Computed values

In₂O₃ (amorphous), O atom (bonded to 4 In at 2.14 to 2.31 Å), undefected host, quenched structure no. 3 / DFT-r2SCAN (remark: such values missed their lab check; a learned potential made the glass) / ¹⁷O NMR quadrupolar coupling parameter C_Q 5.52 MHz / η (EFG) 0.29